DFT results

At the HSE06 hybrid DFT level, AlNbO4 [P2/c] shows a calculated bandgap of 4.75 eV.